crystal; case; theory; electron work function [eV]
Au3 Lu1; (100)-oriented film, ~7 Å thick, outermost Au replaced by Ag; MVS; 4.10